Computed values

At the DFT (PBEsol) level, Sc4AlGaN6 [C2/m] (+1.6% biaxial strain in the (001) plane) shows a V/N of 10.7 A^3/atom.

According to DFT (PBE), orthorhombic CdInGaO<sub>4</sub> [#74] (ε<sub>biax</sub> = -0.75% in the (100) plane) has a lattice parameter a of 6.328 angstrom, a cell length b of 6.450 angstrom, a c lattice constant of 8.983 angstrom, a volumetric mass density of 6.539 g/cm^3, a ⟨d<sub>NN</sub>⟩ of 2.082 angstrom and a d<sub>min</sub>(Cd–first shell) of 2.189 angstrom.